Computed values

MoTe4Br in P-1, isolated sheet, 2 layers by PBE+D3(BJ) → cleavage energy E_cl 0.43 J/m2
PbSO3 in P21/m by HSE06@PBE → calculated electronic band gap 4.42 eV
ScAlN2 in P4/mmm, neutral N interstitial, 32-atom cell, from the pure elements by DFT (PBEsol) → ΔE_f 1.54 eV
gamma-GaSe by DFT-LDA → E_f -0.54 eV/atom [lab value: GaSe (phase not stated): formation enthalpy -38 kcal/mol (298 K)]